MgInBr2Cl [P4/mmm] was studied in GAM (remark: doubtful: the cell and its end members may not have kept one structure), where its enthalpy of mixing ΔH_mix from the Pm-3m end members MgInCl3 and MgInBr3 equals -5.930 meV atom⁻¹.